## anti-Ruddlesden-Popper Sr4Sb2O (I4/mmm)
PBEsol results
electron effective mass: 0.20 m_0

## cubic SrVS3 (Pm-3m), same cell size and shape as SrSiS3
vdW-DF2 results
density of states N(E) averaged over approximately E_F ± 0.2 eV: 0.923 states/eV per atom
spin polarization ratio near the Fermi energy: 81.74 %
elastic tensor component C11: 62.13 GPa
elastic tensor component C12: 62.10 GPa
elastic tensor component C44: 29.16 GPa
maximum atom-resolved spin moment: 1.375 μB

## monoclinic Fe2CoPd3 (P2/m)
PBEsol results
density of states N(E) averaged over approximately E_F ± 0.2 eV: 0.863 states/eV per atom
spin polarization ratio near the Fermi energy: -67.12 %
maximum atom-resolved spin moment: 2.922 μB

## orthorhombic ZrTa4 (Fmmm)
EAM (force field) results
Voigt–Reuss–Hill shear modulus: 61.22 GPa
Young's modulus (Voigt–Reuss–Hill average): 164.3 GPa
ν (Hill average): 0.342
aggregate compressional wave velocity V_P: 4.215 km s⁻¹
transverse acoustic velocity v_T in polycrystalline form: 2.066 km s⁻¹
elastic Debye temperature θ_D: 259.5 K

## monoclinic ScAgS2O8 (C2/m)
PBEsol results
remark: doubtful
electron effective mass: 2.23 m_0

## Sr2Sc2O5 (P4/mmm)
RPA@r²SCAN results
formation enthalpy: -3.42 eV per atom

## rhombohedral SrPb2Br6 (R-3m)
r²SCAN0 results
computed E_gap: 4.26 eV

## rhombohedral Ga6Al2N5Sb3 (R3m)
PET-OMAD-S (machine-learned potential) results
formation enthalpy: -0.24 eV per atom

## LaSc3As4Se4 (Pm)
N12 results
V/N: 20.2 A^3/atom

## Pd7Al (I4/mmm), +0.8% biaxial strain in the (001) plane
PBEsol results
density of states N(E) averaged over approximately E_F ± 0.2 eV: 1.138 states/eV per atom
mean in-plane normal stress in the tension-positive convention: 1.241 GPa

## hexagonal MoO3 (P6/mmm)
r2SCAN results
density of states N(E) averaged over approximately E_F ± 0.2 eV: 0.158 states/eV per atom
⟨v_F⟩: 5.998 10⁵ m/s

## orthorhombic Rb2CuAgHfTe4 (C222), P = 1 GPa
PET-OMat-S (machine-learned potential) results
V/N: 33.0 A^3/atom

## orthorhombic In3As2Sb (Immm)
LDA results
computed E_gap: 0.00 eV

## monoclinic Pd2CoSn4 (C2/m)
r2SCAN results
a-axis length: 13.18 angstrom
cell length b: 3.680 angstrom
unit-cell parameter c: 6.533 angstrom
mass per unit volume: 8.842 g/cm³
avg. NN distance r_NN: 2.604 angstrom
conventional-cell β: 117.7 deg

## CsRhS2 (R3m)
r2SCAN results
elastic Debye temperature θ_D: 304.3 K

## monoclinic C12H8AgN5O3 (C2), P = 1.5 GPa
HSE06+D3 results
longest Ag–neighbour distance in the first coordination sphere: 2.212 angstrom
volumetric change: -8.619 %